crystal	symmetry	theory	result
Ga4Te3Se	Pm	rVV10	mean distance from Se to its 3 nearest neighbours 2.570 Å; mean distance from Te to its 3 nearest neighbours 2.709 Å
AlAcLi2Se3S	Cm, No. 8	DFT-r2SCAN	mean distance from Se to its 3 nearest neighbours 2.520 Å
Hf2Zr2Se5Te3	Pm	r2SCAN+D3(BJ)	mean distance from Se to its 3 nearest neighbours 2.682 Å
Ga2MgTeSe3	P1, No. 1	DFT-PBEsol	mean distance from Se to its 3 nearest neighbours 2.483 Å
Ga2ZnSe2S2	C2, No. 5	DFT-HSE06	mean distance from Se to its 3 nearest neighbours 2.438 Å; mean distance from S to its 3 nearest neighbours 2.320 Å
Zr2VSe3S3	P1, No. 1	r2SCAN+D3(BJ)	mean distance from Se to its 3 nearest neighbours 2.635 Å
Ga2MgTe3Se	P1, No. 1	DFT-PBEsol	mean distance from Se to its 3 nearest neighbours 2.491 Å
Hf2ZrSnSe6S2	C2	r2SCAN+rVV10	mean distance from Se to its 3 nearest neighbours 2.690 Å; mean distance from S to its 3 nearest neighbours 2.570 Å
ordered Sn2Se1.5S1.5	P2/m, No. 10	rVV10	mean distance from Se to its 3 nearest neighbours 2.846 Å; mean distance from S to its 3 nearest neighbours 2.766 Å
Sn3Ge3Se4Te2	Cm, No. 8	DFT-PBEsol	mean distance from Se to its 3 nearest neighbours 2.797 Å
LaSeO3Cl	P21/m, No. 11	DFT-r2SCAN	mean distance from Se to its 3 nearest neighbours 1.704 Å
ordered SbScSe1.5S0.5Te	Cm, No. 8	r2SCAN+D3(BJ)	mean distance from Se to its 3 nearest neighbours 2.717 Å; mean distance from S to its 3 nearest neighbours 2.579 Å